According to r2SCANh, Ag₂MoI₄O₁₄ (C2/c) has a computed band gap of 3.06 eV.
When CuNb3O8 (P21/c) is measured, the band gap is 1.3 eV (300 K). According to HSEsol, CuNb₃O₈ (P2₁/c) has a computed band gap of 1.96 eV.